LiHg2TlSe4 (space group I-42m) by HISS → directional harmonic mean hole mass ⟨1/mh*⟩⁻¹ 0.259 m₀
AuAsO4 (space group I-4) by HLE16 → directional harmonic mean hole mass ⟨1/mh*⟩⁻¹ 3.902 m₀
Al₇GaP₃As₄Sb (space group Pm) by PBEsol+D3 → directional harmonic mean hole mass ⟨1/mh*⟩⁻¹ 0.268 m₀
Sr₂LaNbO₆ (space group C2/m) by r²SCAN+D3(BJ) → directional harmonic mean hole mass ⟨1/mh*⟩⁻¹ 3.112 m₀
CdGaAsSe (space group R3m) by r²SCAN → directional harmonic mean hole mass ⟨1/mh*⟩⁻¹ 0.108 m₀
ScAuO₂ (space group R3̄m) by OFR2 → directional harmonic mean hole mass ⟨1/mh*⟩⁻¹ 0.386 m₀
GeAl₂O₄ (space group Ama2) by GGA-PBEsol → directional harmonic mean hole mass ⟨1/mh*⟩⁻¹ 2.183 m₀, shear modulus (VRH average) 30.48 GPa, E_Hill 76.27 GPa, max. Γ phonon freq. (computed cell) 978.5 1/cm, Poisson's ratio from the Hill-averaged bulk and shear moduli 0.251, longitudinal acoustic velocity (polycrystalline average) 5.274 km/s
As2SO6 (space group C2/c) by GGA-PBEsol (remark: doubtful) → directional harmonic mean hole mass ⟨1/mh*⟩⁻¹ 2.084 m₀
LiSrSb (space group P6̄m2) by GGA-PBEsol → directional harmonic mean hole mass ⟨1/mh*⟩⁻¹ 0.398 m₀, shear modulus (VRH average) 24.16 GPa, E_Hill 58.70 GPa, elastic stiffness c11 80.29 GPa, elastic stiffness c12 19.69 GPa
CaSiF6 (space group Fm-3m) by SCAN+rVV10 (remark: doubtful) → directional harmonic mean hole mass ⟨1/mh*⟩⁻¹ 4.738 m₀
SnHfS₄ (space group R3m) by r²SCAN+D3(BJ) → directional harmonic mean hole mass ⟨1/mh*⟩⁻¹ 0.619 m₀
Ga₂GeSe (space group I4̄2d) by PBEsol+D3(BJ) (remark: doubtful) → directional harmonic mean hole mass ⟨1/mh*⟩⁻¹ 0.087 m₀
Sc₂InAlN₄ (space group P4mm) by r²SCAN (remark: doubtful) → directional harmonic mean hole mass ⟨1/mh*⟩⁻¹ 0.615 m₀
Cd₃Zn₂Se₃Te₂ (space group Cm) by r²SCAN → directional harmonic mean hole mass ⟨1/mh*⟩⁻¹ 0.267 m₀
CsK₃Au₂BiSb (space group Pm) by GGA-PBEsol (remark: doubtful) → directional harmonic mean hole mass ⟨1/mh*⟩⁻¹ 1.717 m₀
AuScS2 (space group R-3m) by r²SCAN → directional harmonic mean hole mass ⟨1/mh*⟩⁻¹ 0.422 m₀
InGaSe₂ (space group R3m) by LDA → directional harmonic mean hole mass ⟨1/mh*⟩⁻¹ 0.118 m₀
Al₂AsSb (space group P3m1) by LDA → directional harmonic mean hole mass ⟨1/mh*⟩⁻¹ 0.234 m₀, shear modulus (VRH average) 33.63 GPa, E_Hill 85.90 GPa, elastic stiffness c11 113.2 GPa, elastic stiffness c12 43.74 GPa
Li₂ScYSe₄ (space group P2/m) by r²SCAN → directional harmonic mean hole mass ⟨1/mh*⟩⁻¹ 0.623 m₀
Cs₃BS₂O (space group Pm) by GGA-PBEsol (remark: doubtful) → directional harmonic mean hole mass ⟨1/mh*⟩⁻¹ 3.912 m₀
MgGeZn2SO3 (space group Pmm2) by r²SCAN (remark: doubtful) → directional harmonic mean hole mass ⟨1/mh*⟩⁻¹ 3.420 m₀
Pb4Cd2S3Se3 (space group C2/m) by r²SCAN → directional harmonic mean hole mass ⟨1/mh*⟩⁻¹ 0.264 m₀
B₄AsP₃ (space group P6₃mc) by GGA-PBEsol → directional harmonic mean hole mass ⟨1/mh*⟩⁻¹ 0.345 m₀, shear modulus (VRH average) 154.3 GPa, E_Hill 351.7 GPa, elastic stiffness c11 390.5 GPa, elastic stiffness c12 62.80 GPa, elastic stiffness c13 28.29 GPa
CaMg5P4 (space group P-3m1) by vdW-DF3-opt2 → directional harmonic mean hole mass ⟨1/mh*⟩⁻¹ 0.318 m₀, shear modulus (VRH average) 34.96 GPa, E_Hill 88.04 GPa, elastic stiffness c11 116.2 GPa, elastic stiffness c12 48.96 GPa